Compound & Functional & Remark & E$_{form}$ (neutral, Cl$_2$(g) and Se(s) reservoirs) [eV] \\
\hline
chlorine occupying one selenium site in a single layer of 2H-WSe$_2$ in vacuum with both in-plane lattice constants reduced by 2% & r²SCAN+rVV10 & not checked against measurements & 1.04 \\